We ran DFT (PBEsol) on orthorhombic RuPd4PtSi3 (ruthenium palladium platinum silicide) (Amm2) (remark: without LO-TO splitting) and found that its ω_max(Γ) is 402 cm-1. When CsSrCaO6Cl (R3) is calculated with r²SCAN-L (remark: doubtful: it includes the strain energy of another functional's geometry), the formation energy from the elements is -1.14 eV per atom. We ran HSE06+D3 on monoclinic ordered Al0.25Ga0.75Te0.75Se0.25 (Cm) and found that its calculated electronic band gap is 1.44 eV. We ran DFT (PBEsol) on tetragonal ScGaH4F2 (I4/mmm) and found that its cell volume per atom is 13.3 Å3/atom. We ran DFT (r2SCAN) on As3Te2S2 (C2/m) and found that its cell volume per atom is 26.7 Å3/atom. When hexagonal Na3Ba3As2Bi (P-62m) is calculated with hybrid DFT (HSE06), the unit cell dimension a is 8.269 angstrom, the c lattice constant is 4.889 angstrom, the density is 4.816 g cm⁻³, the average nearest-neighbor distance ⟨dNN⟩ is 3.262 angstrom, the minimum first-shell coordination distance d_min of Bi is 3.208 angstrom and the longest Bi–X distance (X = first-shell neighbor) is 3.561 angstrom. We ran revTPSS on tetragonal PdIn2 intermetallic (I4/mcm) (remark: doubtful) and found that its average DOS within approximately ±0.2 eV of the Fermi level is 0.367 states/eV per atom. When tetragonal Zr3W2 intermetallic (I4/mmm) (uniaxial strain ε = -0.8% along [001]) is calculated with BLYP, the calculated electronic band gap is 0.00 eV. We ran DFT (PBEsol) on Zr2IrNi3Si4 (P-4m2) (+1% biaxial strain in the (001) plane, other dimensions held) and found that its average DOS within approximately ±0.2 eV of the Fermi level is 0.412 states/eV per atom. When tetragonal ordered Hf0.8Zr0.2Co (P4/mmm) is calculated with optB88-vdW, the magnetic moment per atom is 0.33 μ_B/atom. When rhombohedral TlIF6 (R-3m) is calculated with hybrid DFT (HSE06), the calculated electronic band gap is 4.82 eV. We ran r²SCAN+D3(BJ) on monoclinic benzene (C6H6) (P21/c) (at 1.5 GPa) and found that its softest optical mode frequency at q = 0 (negative if unstable) is 53.12 cm-1. We ran r²SCAN0 on orthorhombic C2N2Se (Pbca) and found that its calculated electronic band gap is 5.65 eV. When K2CdGe (Cmcm) (at 1 GPa) is calculated with DFT (PBEsol), the calculated electronic band gap is 0.00 eV. We ran SevenNet-l3i5 (machine-learned potential) on hexagonal tricobalt nitride (Co3N) (P6322) ((11-20) biaxial strain, ε∥ = -1.5%, ε⊥ = 0) and found that its strain energy is 3.674 meV/atom and its average in-plane stress (tensile positive) is -3.784 GPa. When tetragonal CoRu2Ni intermetallic (P4/mmm) is calculated with PET-OMat-S (machine-learned potential), the bulk modulus B is 238 GPa. We ran DFT (r2SCAN) on cubic Cs2KVBr6 (cesium potassium vanadium bromide) (Fm-3m) (magnetic moments reversed on every other (001) plane) and found that its magnetic moment per atom is 0.00 μ_B/atom. We ran DFT (PBEsol) on monoclinic ordered Li0.5Na0.5BiTe2 (P2/m) and found that its electron band mass is 0.14 mₑ. We ran MACE-MPA-0 (machine-learned potential) on tetragonal YPd5S (yttrium palladium sulfide) (P4/mmm) and found that its Voigt–Reuss–Hill shear modulus is 37.52 GPa, its VRH Young's modulus is 101.7 GPa, its elastic stiffness coefficient c11 is 156.2 GPa, its elastic stiffness coefficient c12 is 106.8 GPa, its elastic stiffness coefficient c13 is 86.19 GPa and its elastic stiffness coefficient c33 is 186.0 GPa. When monoclinic Ti5Au intermetallic (C2/m) is calculated with PET-MAD-S 1.6 (machine-learned potential) (remark: doubtful: it relaxed to a cell whose proportions differ from the given one's by over 8%), the cell volume per atom is 17.0 Å3/atom. When cubic Pb2SnTiO6 (lead tin titanium oxide) (Fm-3m) is calculated with DFT (PBEsol), the cell volume per atom is 12.8 Å3/atom. When orthorhombic BaPbNCl (Pmm2) is calculated with DFT (PBEsol), the cell volume per atom is 26.3 Å3/atom. When BaAlBr6 (Fm-3m) is calculated with DFT (PBEsol), the cell volume per atom is 44.3 Å3/atom. We ran DFT (r2SCAN) on rhombohedral MgLa2HfO6 (magnesium lanthanum hafnium oxide) (R-3) and found that its directional harmonic mean hole mass ⟨1/mh*⟩⁻¹ is 1.115 mₑ.